DFT results

| compound | symmetry | system | theory | remark | result |
|---|---|---|---|---|---|
| RhRuBaP2 | #119 | - | MS-PBEl | - | density of states within about 0.2 eV of the Fermi level 0.328 states/eV per atom |
| thortveitite-type Lu2Si2O7 | - | (100) biaxial strain, ε = -3% | PBEsol | without LO-TO splitting | highest zone-center phonon 1064 cm⁻¹ |
| TiCu2Ag2Te4 | #121 | (001) biaxial strain, ε = +0.75% | r2SCAN | without LO-TO splitting | highest zone-center phonon 273 cm⁻¹ |
| CaIrO3-type MgGeO3 | - | (010) biaxial strain, ε = -2% | SCAN | - | energy relative to the unstrained cell 12.72 meV/atom; mean in-plane stress, positive in tension -10.91 GPa |